Computed values

Compound  System  Method  Remark  Shortest interatomic distance from Na [Å]
interstitially incorporated Na in amorphous Al$_2$SiO$_5$  total cell charge +1, mean over cells of the lowest-energy site  r²SCAN  this method missed its lab check; a learned potential made the glass  2.27
interstitially incorporated Na in amorphous GeO$_2$  total cell charge +1, mean over cells of the lowest-energy site  r²SCAN  this method missed its lab check; a learned potential made the glass  2.33